Computed values

Ga2ZnTe2S2 (space group P1, #1)
functional: r2SCAN+rVV10 and r2SCAN
largest squared electromechanical coupling factor for thickness-shear vibration: 0.6 %
maximum clamped-film piezoelectric constant e31,f: 0.11 C m⁻²
max. energy harvesting FoM: 0.14 GPa

VMnCa2O7 (space group Cm, #8)
functional: r2SCAN+U and HSE06
largest squared electromechanical coupling factor for thickness-shear vibration: 4.7 %
maximum clamped-film piezoelectric constant e31,f: 0.43 C m⁻²
max. energy harvesting FoM: 2.0 GPa